Simulation summary

At the TM level, rhombohedral Rb2K2BeAs2 (R-3m) shows a calculated electronic band gap of 0.8 eV. According to HSE, orthorhombic FeRhPt4 (Amm2) has a calculated electronic band gap of 0.0 eV.